First-principles data

## clean Si(001)-(2×1) surface, band of the Si-H stretch of SiH bonded to three Si (one mode per cell) at the reacting site after the step GeH4(g) → GeH3* + H* (at neighbouring atoms of two dimers in one row (bare Si and bare Ge)), computational cell 2.4 nm² in area
rev-vdW-DF2 results
remark: not checked against measurements; the product may have lower forms
infrared intensity (per cell, field normal to the surface): 12 km/mol

## α-cristobalite SiO2(101) surface with 4.9 NH2/nm², band of the antisymmetric C-H stretch of CH3 bonded to N (the higher in wavenumber of 2 such; 2 modes per cell) at the reacting site after the step N-H* + Hf(NEtMe)4 → N-Hf(NEtMe)3* + HNEtMe, computational cell 1.6 nm² in area
r²SCAN+rVV10 results
remark: not checked against measurements; one of several forms of this termination; the product may have lower forms
infrared intensity (per cell, field normal to the surface): 1.6 km/mol